DFT results

compound	system	method	remark	QCC C_Q for Zn-67 [MHz]
amorphous In-Ga-Zn-O (In:Ga:Zn = 3:1:1)	Zn atom (bonded to 5 O; 3.99 Å from the defect) at an O vacancy holding two H (charge +2; as one H on metal and a hydroxyl; the missing O was bonded to 1 In and 2 Ga; nearest metals Ga at 1.9 Å, Ga at 2.2 Å, In at 2.8 Å, In at 3.4 Å and In at 3.5 Å)	HSE06 on r2SCAN geometries	such values missed their lab check; a learned potential made the glass	-19.9
amorphous In-Zn oxide (In:Zn = 1:2)	Zn atom (bonded to 4 O; 2.87 Å from the defect) at an O vacancy (charge 0; the missing O was bonded to 3 Zn; nearest metals Zn at 1.5 Å, Zn at 1.7 Å, Zn at 1.7 Å, Zn at 2.9 Å and Zn at 3.2 Å)	LAK on r2SCAN geometries	such values missed their lab check; a learned potential made the glass	-21.5